Simulation summary

| Formula | Symmetry | System | experimental value | Method | Remark | Result |
|---|---|---|---|---|---|---|
| Ir | P63/mmc, No. 194 | (0001)-oriented surface, 11.1 Å film | bulk Ir (fcc, Fm-3m): band gap 0 eV (a metal, no gap) | HISS | - | calculated band gap 0.00 eV |
| Nb3Mo3AgAl | R3 | neutral Ag vacancy, 32-atom cell, from the pure elements | - | DFT (r2SCAN) | - | formation energy 1.99 eV |
| Ba2ScAsO6 | Fm-3m | F substituting for O, 1 in 24 | - | DD-r²SCANH | doubtful | calculated widest gap near the Fermi level 1.781 eV |
| HfNb2N | P4/nmm | (100) surface, 8.1 Å film | - | DFT (r2SCAN) | - | calculated band gap 0.00 eV |
| In4Ga4Se5Te3 | Pm, No. 6 | - | - | r²SCAN+D3(BJ) | - | lattice constant a 6.957 Å; lattice constant b 4.006 Å; lattice constant c 16.88 Å |
| CuAl2-type Ta2Ni | - | Bi_Ta center, 1 in 16 | - | hybrid DFT (HSE06) | - | substitution energy 1.30 eV |
| HfCoAl2 | Cmcm, No. 63 | (001)-oriented surface, 13.2 Å film | - | DFT (PBEsol) | - | surface energy 2.19 J/m2 |
| RhAsS | Pca21, No. 29 | - | RhAsS (pyrite-type derivative): density 7.22 g/cm³ (298 K, X-ray density) | hybrid DFT (HSE06) | - | lattice constant a 5.772 Å; lattice constant b 5.782 Å; lattice constant c 5.765 Å; density 7.246 g/cm³; mean distance to the nearest neighbour 2.319 Å; shortest distance between two atoms 2.280 Å |
| VW4Si10 | Fmmm, No. 69 | (010)-oriented surface, 7.8 Å film | - | DFT (r2SCAN) | - | density of states within about 0.2 eV of the Fermi level 0.586 states/eV per atom |
| VSnO2 | R-3m, No. 166 | (11-20)-oriented surface, 4.6 Å film | - | DFT (PBEsol) | - | surface energy 1.02 J/m2 |
| CoRh3Ni4Cu6 | Pm, No. 6 | - | - | PET-OMat-S (machine-learned potential) | - | volume 12.1 Å³/atom |
| Bi2Ge3O9 | P63/m, No. 176 | B_Ge center, 1 in 6 | - | DD-r²SCANH | doubtful | calculated widest gap near the Fermi level 3.576 eV |